First-principles data

Q: What does r2SCAN+rVV10 give for Im-3m Fe(110) on F-43m GaN(110), fit 2 (remark: this method failed a lab check: work of separation)?
A: The W_sep is 2.42 J m⁻².

Q: What does r2SCAN+rVV10 with HSE06 band edges give for CaF2(111) (Fm-3m) on a Pr2O3(0001) (P-3m1) substrate (remark: 4f levels left out)?
A: The ΔE_v (CaF2 relative to Pr2O3) is -2.58 eV and the ΔE_c (CaF2 relative to Pr2O3) is 1.72 eV.

Q: What does r2SCAN+rVV10 give for SnO2(100) (P42/mnm) on Sr2Ta2O7(010) (Cmcm)?
A: The W_sep is 0.519 J m⁻², the shortest interatomic distance across the interface is 2.56 Å and the interface dipole is 0.145 eV.

Q: What does r2SCAN meta-GGA give for YNi2Si2 [P4/nmm]?
A: The formation enthalpy is -0.9 eV/atom.